Simulation summary

When an O atom (bonded to 1 In, 1 Ga and 2 Zn; 3.99 Å from the defect) at interstitial H (charge -1; as a hydroxyl; nearest metals Zn at 2.7 Å, In at 2.8 Å, Ga at 2.8 Å, In at 3.0 Å and Zn at 3.1 Å) in low-density amorphous structure of InGaZnO₄ at 5.24 grams per cubic centimetre is calculated with r²SCAN (remark: not checked against measurements; a learned potential made the glass; metals trap two of the electrons, and in HSE06 such forms are almost never as stable as charge +1; includes a lasting rearrangement of the glass; without the cell's charged background, about 0.2 eV higher per unit of positive charge; with the core hole its sign may differ), the ΔE_B(O 1s, initial state) with respect to the pristine-film O average is -0.22 eV and the initial-state oxygen 1s core-electron binding energy minus that of the same atom without the defect is -0.11 eV.
When an O atom (bonded to 1 Ga and 3 Zn; 3.00 Å from the defect) at interstitial H (charge -1; as H on metal; nearest metals Zn at 1.6 Å, Zn at 1.7 Å, Zn at 2.7 Å, Zn at 3.0 Å and Zn at 3.0 Å) in a-In–Ga–Zn–O with cation ratio In:Ga:Zn = 1:3:6 is calculated with r²SCAN (remark: not checked against measurements; a learned potential made the glass; usually not the lowest form at this charge; without the cell's charged background, about 0.2 eV higher per unit of positive charge; with the core hole its sign may differ), the ΔE_B(O 1s, initial state) with respect to the pristine-film O average is 0.35 eV and the initial-state oxygen 1s core-electron binding energy minus that of the same atom without the defect is 0.12 eV.
When an O atom (bonded to 4 Zn; 2.56 Å from the defect) at interstitial H (charge -1; as H on metal; nearest metals Zn at 1.7 Å, Zn at 1.7 Å, Zn at 2.5 Å, Zn at 2.7 Å and Zn at 2.8 Å) in amorphous In-Zn oxide (In:Zn = 1:3) is calculated with r²SCAN (remark: not checked against measurements; a learned potential made the glass; usually not the lowest form at this charge; without the cell's charged background, about 0.2 eV higher per unit of positive charge; with the core hole its sign may differ), the ΔE_B(O 1s, initial state) with respect to the pristine-film O average is -0.44 eV and the initial-state oxygen 1s core-electron binding energy minus that of the same atom without the defect is -0.29 eV.
We ran r²SCAN on an O atom (neighbours Ga at 1.87 Å (which has 4 O), Zn at 1.90 Å (4 O), Zn at 1.96 Å (4 O), Zn at 1.98 Å (4 O)) in a-In–Ga–Zn–O with cation ratio In:Ga:Zn = 1:3:2 (defect-free, melt-quenched sample 1) (remark: not checked against measurements; a learned potential made the glass) and found that its ΔE_B(O 1s, initial state) with respect to the pristine-film O average is -0.10 eV.
We ran r²SCAN on an O atom (bonded to 2 In, 1 Ga and 1 Zn; 2.32 Å from the defect) at interstitial H (charge -1; as a hydroxyl; nearest metals Ga at 2.3 Å, Zn at 2.4 Å, Zn at 2.5 Å, Zn at 2.5 Å and In at 3.1 Å) in amorphous In-Ga-Zn oxide (In:Ga:Zn = 1:1:2) (remark: not checked against measurements; a learned potential made the glass; it may ionize in a larger cell; metals trap two of the electrons, and in HSE06 such forms are almost never as stable as charge +1; without the cell's charged background, about 0.2 eV higher per unit of positive charge; with the core hole its sign may differ) and found that its ΔE_B(O 1s, initial state) with respect to the pristine-film O average is -0.40 eV and its initial-state oxygen 1s core-electron binding energy minus that of the same atom without the defect is -0.07 eV.
We ran r²SCAN on an O atom (bonded to 2 Ga and 1 Zn; 3.42 Å from the defect) at an O vacancy holding one H (charge +1; as H on metal; the missing O was bonded to 2 In, 1 Ga and 1 Zn; nearest metals Ga at 1.9 Å, Zn at 2.5 Å, In at 2.7 Å, In at 3.1 Å and In at 3.6 Å) in a-In–Ga–Zn–O with cation ratio In:Ga:Zn = 3:2:1 (remark: not checked against measurements; a learned potential made the glass; without the cell's charged background, about 0.2 eV higher per unit of positive charge; with the core hole its sign may differ) and found that its ΔE_B(O 1s, initial state) with respect to the pristine-film O average is 0.35 eV and its initial-state oxygen 1s core-electron binding energy minus that of the same atom without the defect is 0.19 eV.
We ran r²SCAN on an O atom (bonded to 4 In; 3.55 Å from the defect) at interstitial H (charge -1; as a hydroxyl; nearest metals In at 2.5 Å, In at 2.8 Å, In at 2.8 Å, In at 3.1 Å and In at 3.4 Å) in amorphous In-Zn-O with In:Zn = 2:1 (remark: not checked against measurements; a learned potential made the glass; metals trap two of the electrons, and in HSE06 such forms are almost never as stable as charge +1; includes a lasting rearrangement of the glass; without the cell's charged background, about 0.2 eV higher per unit of positive charge; with the core hole its sign may differ) and found that its ΔE_B(O 1s, initial state) with respect to the pristine-film O average is -0.30 eV and its initial-state oxygen 1s core-electron binding energy minus that of the same atom without the defect is -0.19 eV.
We ran r²SCAN on an O atom (bonded to 3 Ga; 3.18 Å from the defect) at an O vacancy holding one H (charge -1; as H on metal; the missing O was bonded to 3 Ga; nearest metals Ga at 1.3 Å, Ga at 1.6 Å, Ga at 2.6 Å, Ga at 3.5 Å and Ga at 3.5 Å) in amorphous form of Ga₂O₃ (remark: not checked against measurements; a learned potential made the glass; metals trap two of the electrons, and in HSE06 such forms are almost never as stable as charge +1; without the cell's charged background, about 0.2 eV higher per unit of positive charge; with the core hole its sign may differ) and found that its ΔE_B(O 1s, initial state) with respect to the pristine-film O average is -0.33 eV and its initial-state oxygen 1s core-electron binding energy minus that of the same atom without the defect is -0.20 eV.
We ran r²SCAN on an O atom (bonded to 3 In; 3.26 Å from the defect) at interstitial H (charge -1; as a hydroxyl; nearest metals In at 2.7 Å, In at 2.7 Å, Ga at 2.9 Å, In at 3.0 Å and In at 3.0 Å) in amorphous In-Ga-O with In:Ga = 1:1 (remark: not checked against measurements; a learned potential made the glass; metals trap two of the electrons, and in HSE06 such forms are almost never as stable as charge +1; without the cell's charged background, about 0.2 eV higher per unit of positive charge; with the core hole its sign may differ) and found that its ΔE_B(O 1s, initial state) with respect to the pristine-film O average is -0.34 eV and its initial-state oxygen 1s core-electron binding energy minus that of the same atom without the defect is -0.20 eV.
When an O atom (bonded to 4 In; to 3 In without the defect; 3.90 Å from the defect) at an O vacancy holding one H (charge -1; as H on metal; the missing O was bonded to 2 In and 2 Ga; nearest metals In at 1.5 Å, Zn at 1.7 Å, In at 2.3 Å, Ga at 2.8 Å and Ga at 3.7 Å) in a-In–Ga–Zn–O with cation ratio In:Ga:Zn = 4:2:3 is calculated with r²SCAN (remark: not checked against measurements; a learned potential made the glass; metals trap two of the electrons, and in HSE06 such forms are almost never as stable as charge +1; without the cell's charged background, about 0.2 eV higher per unit of positive charge; with the core hole its sign may differ), the ΔE_B(O 1s, initial state) with respect to the pristine-film O average is 0.00 eV and the initial-state oxygen 1s core-electron binding energy minus that of the same atom without the defect is 0.08 eV.
We ran r²SCAN on an O atom (bonded to 4 In; 3.38 Å from the defect) at an O vacancy holding two H (charge +2; as one H on metal and a hydroxyl; the missing O was bonded to 3 In and 1 Zn; nearest metals Zn at 1.9 Å, In at 2.2 Å, In at 2.2 Å, In at 2.7 Å and Zn at 3.3 Å) in amorphous In-Zn-O with In:Zn = 1:1 (remark: not checked against measurements; a learned potential made the glass; the structure isn't a minimum in HSE06; without the cell's charged background, about 0.2 eV higher per unit of positive charge; with the core hole its sign may differ) and found that its ΔE_B(O 1s, initial state) with respect to the pristine-film O average is 0.06 eV and its initial-state oxygen 1s core-electron binding energy minus that of the same atom without the defect is 0.22 eV.
When an O atom (bonded to 4 Zn; 3.57 Å from the defect) (the lower in shift of 2 such) at an O vacancy holding one H (charge -1; as H on metal; the missing O was bonded to 4 Zn; nearest metals Zn at 1.4 Å, Zn at 1.6 Å, Zn at 1.8 Å, Zn at 2.2 Å and Zn at 3.6 Å) in amorphous Ga-Zn oxide (Ga:Zn = 1:5) is calculated with r²SCAN (remark: not checked against measurements; a learned potential made the glass; metals trap two of the electrons, and in HSE06 such forms are almost never as stable as charge +1; without the cell's charged background, about 0.2 eV higher per unit of positive charge; with the core hole its sign may differ), the ΔE_B(O 1s, initial state) with respect to the pristine-film O average is 0.03 eV and the initial-state oxygen 1s core-electron binding energy minus that of the same atom without the defect is 0.02 eV.
We ran r²SCAN on an O atom (bonded to 1 In, 2 Ga and 1 Zn; 3.00 Å from the defect) at interstitial H (charge -1; as H on metal; nearest metals Ga at 1.6 Å, Ga at 2.4 Å, Zn at 2.4 Å, Zn at 2.9 Å and In at 3.2 Å) in a-In–Ga–Zn–O with cation ratio In:Ga:Zn = 5:1:6 (remark: not checked against measurements; a learned potential made the glass; usually not the lowest form at this charge; without the cell's charged background, about 0.2 eV higher per unit of positive charge; with the core hole its sign may differ) and found that its ΔE_B(O 1s, initial state) with respect to the pristine-film O average is 0.60 eV and its initial-state oxygen 1s core-electron binding energy minus that of the same atom without the defect is -0.20 eV.
When an O atom (bonded to 1 In and 2 Ga; 2.50 Å from the defect) at an O vacancy holding one H (charge -1; as H on metal; the missing O was bonded to 1 In and 3 Ga; nearest metals Ga at 1.5 Å, Ga at 2.1 Å, Ga at 2.1 Å, In at 2.3 Å and In at 3.5 Å) in amorphous In-Ga oxide (In:Ga = 1:5) is calculated with r²SCAN (remark: not checked against measurements; a learned potential made the glass; metals trap two of the electrons, and in HSE06 such forms are almost never as stable as charge +1; without the cell's charged background, about 0.2 eV higher per unit of positive charge; with the core hole its sign may differ), the ΔE_B(O 1s, initial state) with respect to the pristine-film O average is -0.29 eV and the initial-state oxygen 1s core-electron binding energy minus that of the same atom without the defect is -0.26 eV.
When an O atom (of a hydroxyl; neighbours Zn at 1.99 Å (which has 4 O), Zn at 2.13 Å (4 O), In at 2.29 Å (6 O); H at 0.989 Å; 0.99 Å from the defect) at interstitial H (charge +1; as a hydroxyl; nearest metals Zn at 2.5 Å, Zn at 2.5 Å, In at 2.7 Å, In at 2.9 Å and Zn at 3.1 Å) in amorphous In-Zn-O with In:Zn = 1:2 is calculated with r²SCAN (remark: not checked against measurements; a learned potential made the glass; includes a lasting rearrangement of the glass; without the cell's charged background, about 0.2 eV higher per unit of positive charge; with the core hole its sign may differ), the ΔE_B(O 1s, initial state) with respect to the pristine-film O average is 1.17 eV and the initial-state oxygen 1s core-electron binding energy minus that of the same atom without the defect is 1.18 eV.
When an O atom (bonded to 2 In, 1 Ga and 1 Zn; 3.94 Å from the defect) at interstitial H (charge -1; as a hydroxyl; nearest metals In at 2.7 Å, In at 2.7 Å, In at 3.0 Å, In at 3.3 Å and In at 3.5 Å) in a-In–Ga–Zn–O with cation ratio In:Ga:Zn = 3:1:1 is calculated with r²SCAN (remark: not checked against measurements; a learned potential made the glass; it may ionize in a larger cell; metals trap two of the electrons, and in HSE06 such forms are almost never as stable as charge +1; without the cell's charged background, about 0.2 eV higher per unit of positive charge; with the core hole its sign may differ), the ΔE_B(O 1s, initial state) with respect to the pristine-film O average is 0.24 eV and the initial-state oxygen 1s core-electron binding energy minus that of the same atom without the defect is -0.19 eV.
When an O atom (bonded to 3 In; 3.25 Å from the defect) at an O vacancy (charge 0; the missing O was bonded to 2 In and 1 Ga; nearest metals Ga at 1.8 Å, In at 2.1 Å, In at 2.6 Å, In at 3.1 Å and In at 3.2 Å) in amorphous In-Ga-Zn oxide (In:Ga:Zn = 10:1:1) is calculated with r²SCAN (remark: not checked against measurements; a learned potential made the glass; it may ionize in a larger cell; with the core hole its sign may differ), the ΔE_B(O 1s, initial state) with respect to the pristine-film O average is -0.15 eV and the initial-state oxygen 1s core-electron binding energy minus that of the same atom without the defect is 0.08 eV.
We ran r²SCAN on an O atom (bonded to 1 In, 1 Ga and 2 Zn; 3.74 Å from the defect) at interstitial H (charge +1; as a hydroxyl; nearest metals Ga at 2.7 Å, In at 2.8 Å, In at 2.8 Å, In at 2.8 Å and Zn at 2.9 Å) in a-In–Ga–Zn–O with cation ratio In:Ga:Zn = 3:1:2 (remark: not checked against measurements; a learned potential made the glass; includes a lasting rearrangement of the glass; without the cell's charged background, about 0.2 eV higher per unit of positive charge; with the core hole its sign may differ) and found that its ΔE_B(O 1s, initial state) with respect to the pristine-film O average is -0.27 eV and its initial-state oxygen 1s core-electron binding energy minus that of the same atom without the defect is -0.11 eV.
When an O atom (bonded to 1 In, 1 Ga and 1 Zn; 3.27 Å from the defect) at interstitial H (charge -1; as a hydroxyl; nearest metals Zn at 2.5 Å, In at 2.7 Å, Zn at 2.7 Å, In at 3.0 Å and Ga at 3.1 Å) in a-In–Ga–Zn–O with cation ratio In:Ga:Zn = 2:2:1 is calculated with r²SCAN (remark: not checked against measurements; a learned potential made the glass; metals trap two of the electrons, and in HSE06 such forms are almost never as stable as charge +1; without the cell's charged background, about 0.2 eV higher per unit of positive charge; with the core hole its sign may differ), the ΔE_B(O 1s, initial state) with respect to the pristine-film O average is -0.91 eV and the initial-state oxygen 1s core-electron binding energy minus that of the same atom without the defect is -0.69 eV.
When an O atom (bonded to 4 In; 3.65 Å from the defect) at an O vacancy (charge +2; the missing O was bonded to 3 In and 1 Ga; nearest metals Ga at 1.9 Å, In at 2.3 Å, In at 2.5 Å, In at 2.5 Å and In at 3.4 Å) in amorphous In-Ga-O with In:Ga = 3:1 is calculated with r²SCAN (remark: not checked against measurements; a learned potential made the glass; includes a lasting rearrangement of the glass; without the cell's charged background, about 0.2 eV higher per unit of positive charge; with the core hole its sign may differ), the ΔE_B(O 1s, initial state) with respect to the pristine-film O average is 0.41 eV and the initial-state oxygen 1s core-electron binding energy minus that of the same atom without the defect is 0.23 eV.
We ran r²SCAN on an O atom (bonded to 2 In and 1 Ga; 3.81 Å from the defect) at interstitial H (charge +1; as a hydroxyl; nearest metals In at 2.4 Å, In at 2.6 Å, In at 2.7 Å, Zn at 2.7 Å and In at 3.1 Å) in a-In–Ga–Zn–O with cation ratio In:Ga:Zn = 4:1:1 (remark: not checked against measurements; a learned potential made the glass; without the cell's charged background, about 0.2 eV higher per unit of positive charge; with the core hole its sign may differ) and found that its ΔE_B(O 1s, initial state) with respect to the pristine-film O average is -0.10 eV and its initial-state oxygen 1s core-electron binding energy minus that of the same atom without the defect is 0.18 eV.
When an O atom (bonded to 3 In; to 4 In without the defect; 3.66 Å from the defect) at an O vacancy holding two H (charge +2; as one H on metal and a hydroxyl; the missing O was bonded to 4 In; nearest metals In at 2.1 Å, In at 2.5 Å, In at 2.8 Å, In at 2.9 Å and In at 3.5 Å) in amorphous In2O3 is calculated with r²SCAN (remark: not checked against measurements; a learned potential made the glass; without the cell's charged background, about 0.2 eV higher per unit of positive charge; with the core hole its sign may differ), the ΔE_B(O 1s, initial state) with respect to the pristine-film O average is 0.40 eV and the initial-state oxygen 1s core-electron binding energy minus that of the same atom without the defect is 0.34 eV.
We ran r²SCAN on an O atom (of a hydroxyl; neighbours Ga at 1.96 Å (which has 4 O), Ga at 2.20 Å (5 O), In at 2.37 Å (5 O); H at 0.976 Å; 0.98 Å from the defect) at interstitial H (charge -1; as a hydroxyl; nearest metals Ga at 2.5 Å, Ga at 2.6 Å, In at 2.8 Å, Ga at 3.1 Å and Ga at 3.1 Å) in amorphous In-Ga-Zn oxide (In:Ga:Zn = 2:1:1) (remark: not checked against measurements; a learned potential made the glass; it may ionize in a larger cell; metals trap two of the electrons, and in HSE06 such forms are almost never as stable as charge +1; includes a lasting rearrangement of the glass; without the cell's charged background, about 0.2 eV higher per unit of positive charge; with the core hole its sign may differ) and found that its ΔE_B(O 1s, initial state) with respect to the pristine-film O average is 0.92 eV and its initial-state oxygen 1s core-electron binding energy minus that of the same atom without the defect is 0.96 eV.
When an O atom (bonded to 2 Ga and 1 Zn; 3.87 Å from the defect) at interstitial H (charge -1; as a hydroxyl; nearest metals Ga at 2.3 Å, Zn at 2.8 Å, Ga at 3.0 Å, Ga at 3.1 Å and Ga at 3.1 Å) in amorphous Ga-Zn-O with Ga:Zn = 5:1 is calculated with r²SCAN (remark: not checked against measurements; a learned potential made the glass; metals trap two of the electrons, and in HSE06 such forms are almost never as stable as charge +1; without the cell's charged background, about 0.2 eV higher per unit of positive charge; with the core hole its sign may differ), the ΔE_B(O 1s, initial state) with respect to the pristine-film O average is 0.29 eV and the initial-state oxygen 1s core-electron binding energy minus that of the same atom without the defect is 0.04 eV.
When an O atom (bonded to 1 Ga and 2 Zn; 3.91 Å from the defect) at an O vacancy holding two H (charge 0; as two H on metals; the missing O was bonded to 1 Ga and 3 Zn; nearest metals Zn at 1.6 Å, Ga at 1.9 Å, Zn at 1.9 Å, Zn at 3.0 Å and Zn at 3.2 Å) in amorphous Ga-Zn-O with Ga:Zn = 1:2 is calculated with r²SCAN (remark: not checked against measurements; a learned potential made the glass; with the core hole its sign may differ), the ΔE_B(O 1s, initial state) with respect to the pristine-film O average is -0.02 eV and the initial-state oxygen 1s core-electron binding energy minus that of the same atom without the defect is 0.16 eV.
We ran r²SCAN on an O atom (bonded to 2 Ga and 1 Zn; 2.51 Å from the defect) at an O vacancy (charge 0; the missing O was bonded to 2 Ga and 2 Zn; nearest metals Ga at 1.4 Å, Ga at 1.6 Å, Zn at 2.3 Å, Zn at 2.8 Å and Zn at 2.9 Å) in amorphous Ga-Zn-O with Ga:Zn = 1:1 (remark: not checked against measurements; a learned potential made the glass; with the core hole its sign may differ) and found that its ΔE_B(O 1s, initial state) with respect to the pristine-film O average is 0.07 eV and its initial-state oxygen 1s core-electron binding energy minus that of the same atom without the defect is 0.05 eV.
When an O atom (bonded to 1 In, 2 Ga and 1 Zn; 2.84 Å from the defect) at an O vacancy holding one H (charge -1; as H on metal; the missing O was bonded to 1 Ga and 2 Zn; nearest metals Zn at 2.0 Å, Zn at 2.0 Å, Ga at 2.1 Å, In at 2.6 Å and Ga at 3.3 Å) in a-In–Ga–Zn–O with cation ratio In:Ga:Zn = 5:1:3 is calculated with r²SCAN (remark: not checked against measurements; a learned potential made the glass; metals trap two of the electrons, and in HSE06 such forms are almost never as stable as charge +1; without the cell's charged background, about 0.2 eV higher per unit of positive charge; with the core hole its sign may differ), the ΔE_B(O 1s, initial state) with respect to the pristine-film O average is 0.98 eV and the initial-state oxygen 1s core-electron binding energy minus that of the same atom without the defect is -0.10 eV.
We ran r²SCAN on an O atom (bonded to 2 Ga and 2 Zn; to 1 In, 2 Ga and 1 Zn without the defect; 1.84 Å from the defect) at an O vacancy holding one H (charge -1; as H on metal; the missing O was bonded to 1 In, 2 Ga and 1 Zn; nearest metals Zn at 1.5 Å, Ga at 1.8 Å, Ga at 2.1 Å, Zn at 2.6 Å and In at 3.6 Å) in a-In–Ga–Zn–O with cation ratio In:Ga:Zn = 2:3:1 (remark: not checked against measurements; a learned potential made the glass; metals trap two of the electrons, and in HSE06 such forms are almost never as stable as charge +1; without the cell's charged background, about 0.2 eV higher per unit of positive charge; with the core hole its sign may differ) and found that its ΔE_B(O 1s, initial state) with respect to the pristine-film O average is 0.10 eV and its initial-state oxygen 1s core-electron binding energy minus that of the same atom without the defect is 0.01 eV.